Calculated properties

Compound, System, Method, Remark, Result
clean (111) facet of Cu, "reaction C4H9S* → C4H8S + H* at a full inhibitor layer of diethyl sulfide (bound by Et2S → C4H9S* + ½ H2; 2.7 per nm²), 1.48 nm² cell", transition-state theory on optB88-vdW//r2SCAN+rVV10, r2SCAN+rVV10 missed its lab check on layers' densities and losses, Arrhenius activation energy of the forward reaction (250 °C) 1.15 eV; log10 of the rate constant of the forward reaction in s⁻¹ (250 °C) 2.2; log10 of the reverse rate constant in s⁻¹ (250 °C) 5.3; Arrhenius activation energy of desorption of the gaseous product (250 °C) 0.79 eV; log10 of the rate constant of desorption of the gaseous product in s⁻¹ (250 °C) 9.3
clean (0001) facet of Ru, "reaction C3H4F3S* → C3H4F3* + S* at a full inhibitor layer of CF3C2H4SH (bound by CF3C2H4SH → C3H4SF3* + ½ H2; 5.7 per nm²), 1.57 nm² cell", r2SCAN+rVV10, -, Bader charge of the reacting Ru atom at the transition state 0.12 e; Bader charge of the reacting C atom at the transition state -0.14 e; Bader charge of the reacting S atom at the transition state -0.43 e
amorphous SiO2 surface bearing 4.1 OH groups per nm², "(cyclopentadienyl)tris(dimethylamido)zirconium adsorbed on a full inhibitor layer of (dimethylamino)trimethylsilane (bound by SiMe3(NMe2) + H* → SiC3H9* + C2H7N; 2.8 per nm²), less one molecule per cell,, 1.45 nm² cell", r2SCAN+rVV10, not checked against measurements; one patch of a glass that a learned potential made; the slab has a lower form, molecular adsorption energy (negative if bound) -0.74 eV
disordered RuO2 on Ru(0001) with an OH density of 3.8 nm⁻² (ruthenium native-oxide model), "tetrakis(dimethylamido)titanium adsorbed, 1.57 nm² cell", transition-state theory on r2SCAN+rVV10, not checked against measurements; includes a change of the surface's moments; includes a rearrangement of the surface; one patch of a glass that a learned potential made, Arrhenius activation energy of molecular desorption (250 °C) 3.28 eV; log10 of the prefactor of molecular desorption in s⁻¹ (250 °C) 23.4; log10 of the rate constant of molecular desorption in s⁻¹ (150 °C) -15.7; log10 of the rate constant of molecular desorption in s⁻¹ (250 °C) -8.2; log10 of the rate constant of molecular desorption in s⁻¹ (350 °C) -3.1; log10 of the rate constant of molecular desorption in s⁻¹ (450 °C) 0.5
amorphous HfO2 with 6.7 OH per nm², "reaction O-H* + HfCl4 → O-HfCl3* + HCl at a full inhibitor layer of phenylphosphonic acid (bound by PhPO3H2 + OH* → PC6H5O3* + H* + H2O; 3.3 per nm²), 1.19 nm² cell, gas at 10 Pa", transition-state theory on r2SCAN+rVV10, not checked against measurements; an unconfirmed saddle; one patch of a glass that a learned potential made; with estimated vibrations, "log10 of the net rate per site in s⁻¹, ignoring competing reactions (150 °C) -1.1; log10 of the net rate per site in s⁻¹, ignoring competing reactions (250 °C) -1.3; log10 of the net rate per site in s⁻¹, ignoring competing reactions (350 °C) -1.3"
"amorphous MoO3 with 4.1 OH per nm² (a model of molybdenum's native oxide), carrying the product of O-H* + MoF6 → O-MoF5* + HF", "H2 adsorbed, 1.46 nm² cell", ωB97M-V//r2SCAN+rVV10, not checked against measurements; one patch of a glass that a learned potential made; the precursor's own reaction is doubtful, molecular adsorption energy (negative if bound) -0.09 eV
bare TiN(100) slab, "reaction C2H5O* → C2H4 + O* + H* at a full inhibitor layer of ethanol (bound by EtOH → C2H5O* + ½ H2; 6.7 per nm²), 1.78 nm² cell", rev-vdW-DF2//r2SCAN+rVV10, r2SCAN+rVV10 missed its lab check on layers' densities and losses, activation barrier 2.12 eV; reaction energy (to the adsorbed products) 1.67 eV; reaction energy (to the separated products) 1.90 eV; desorption energy of the gaseous product 0.23 eV
"Si0.5Ge0.5(100), with OH on each dimer's Si and H on its Ge, on alternate sides of the row", "reaction Ge-H* + MoCl5 → Ge-MoCl4* + HCl, 1.22 nm² cell", HSE06-D3(BJ)//r2SCAN+rVV10, r2SCAN+rVV10 missed its lab check on barriers; a higher saddle may lie on the way; an unconfirmed saddle; one random arrangement of the alloy, transition-state energy (relative to the separated reactants) -1.00 eV
bare Co(0001), "reaction HfCl4 → HfCl3* + Cl* at a full inhibitor layer of ethanol (bound by EtOH → C2H5O* + ½ H2; 5.4 per nm²), less one molecule per cell,, 1.47 nm² cell, gas at 10 Pa", transition-state theory on optB88-vdW//r2SCAN+rVV10, "not checked against measurements; from a constrained structure, not a true saddle; the inhibitors move aside, over an unknown barrier; the reference layer relaxed to a lower form; the top may be a constrained point on the way into the layer; with estimated vibrations", log10 of the rate constant of the reaction from the adsorbed state in s⁻¹ (250 °C) 7.9
W(110) surface covered by half a monolayer of oxygen on triply coordinated sites in a (2×1) pattern, "reaction Ru(EtCp)2 → C14H17Ru* + H* (by C-H scission, with the H going to the surface's O; Ru(EtCp)2 = bis(ethylcyclopentadienyl)ruthenium), 1.13 nm² cell", r2SCAN+rVV10, this method missed its lab check on barriers, activation barrier (from the adsorbed state) 0.47 eV; transition-state energy (relative to the separated reactants) -0.58 eV
bare a-Al2O3, "reaction Ru(PhEt)(Et-chd) → Ru(PhEt)* + Et-chd (Ru(PhEt)(Et-chd) = (1-ethyl-1,4-cyclohexadiene)(ethylbenzene)ruthenium), 1.11 nm² cell", ωB97M-V//r2SCAN+rVV10, not checked against measurements; one patch of a glass that a learned potential made, reaction energy (from the separated reactants to the adsorbed products) -1.07 eV; reaction energy (from the separated reactants to the separated products) 0.01 eV; desorption energy of the gaseous product 1.08 eV
bare Mo(110), "reaction MoCl5 → MoCl5* (between the inhibitors) at a full inhibitor layer of hexanethiol (bound by HexSH → C6H13S* + ½ H2; 5.9 per nm²), less one molecule per cell,, 1.54 nm² cell, gas at 10 Pa", transition-state theory on rev-vdW-DF2//r2SCAN+rVV10, "not checked against measurements; from a constrained structure, not a true saddle; the inhibitors move aside, over an unknown barrier; the reference layer relaxed to a lower form; the top may be a constrained point on the way into the layer; with estimated vibrations", log10 of the reaction probability per collision (400 °C) -1.1
clean (111) facet of Rh, "bis(ethylcyclopentadienyl)ruthenium adsorbed on a full inhibitor layer of aniline (bound by aniline → C6H6N* + ½ H2; 3.0 per nm²), less one molecule per cell,, 0.99 nm² cell, gas at 10 Pa", transition-state theory on optB88-vdW//r2SCAN+rVV10, not checked against measurements; its electronic state is in doubt; r2SCAN+rVV10's magnetism here may be an artefact; with estimated vibrations, "log10 of the equilibrium fractional coverage by the intact molecule, ignoring reactions (250 °C) -3.4"
"Si(100)-(2×1), with one H on each dimer atom, carrying the product of Si-H* + Mo(NMe2)4 → Si-Mo(NMe2)3* + HNMe2", "H2 adsorbed, 1.18 nm² cell", HSE06-D3(BJ)//r2SCAN+rVV10, not checked against measurements; the precursor's own reaction is doubtful, molecular adsorption energy (negative if bound) -0.13 eV
"hydroxylated monoclinic ZrO2(-111), with 4.5 bridging OH per nm², carrying the product of O-H* + RuCpEt(CO)2 → O-RuEt(CO)2* + CpH", "reaction RuEt(CO)2* + H2 → RuH(CO)2* + C2H6, 1.33 nm² cell", r2SCAN+rVV10, the reference surface relaxed to a lower form, length of the new Ru-H bond in the product 1.58 Å
bare cubic-phase TaN(100) with a distortion, "reaction Hf(NMe2)4 → C8H23HfN4* + H* (by C-H scission, on the surface's metal atoms; Hf(NMe2)4 = tetrakis(dimethylamido)hafnium) at a full inhibitor layer of bis(dimethylamino)dimethylsilane (bound by SiMe2(NMe2)2 → SiC4H12N* + C2H6N*; 1.3 per nm²), 1.54 nm² cell", optB88-vdW//r2SCAN+rVV10, "not checked against measurements; a product has no bond to the surface, and might desorb; its electronic state is in doubt; the ideal slab's distortion is peculiar to this cell", reaction energy (from the separated reactants to the adsorbed products) -0.05 eV
non-crystalline Si3N4 with areal densities of 4.3 F and 4.3 NH per square nanometre, "bis(ethylbenzene)molybdenum adsorbed, 1.16 nm² cell", HSE06-D3(BJ)//r2SCAN+rVV10, not checked against measurements; a structure isn't fully relaxed; crowded by its periodic images; one patch of a glass that a learned potential made; the slab has a lower form, molecular adsorption energy (negative if bound) -1.10 eV
amorphous WO3 with 4.1 × 10¹⁴ OH/cm² (model of W native oxide), "reaction O-H* + Ru(EtCp)(dmpd) → O-Ru(dmpd)* + EtCpH (Ru(EtCp)(dmpd) = (2,4-dimethylpentadienyl)(ethylcyclopentadienyl)ruthenium), 1.46 nm² cell", rev-vdW-DF2//r2SCAN+rVV10, not checked against measurements; one patch of a glass that a learned potential made, reaction energy (from the separated reactants to the adsorbed products) -0.37 eV; reaction energy (from the separated reactants to the separated products) 0.34 eV; desorption energy of the gaseous product 0.71 eV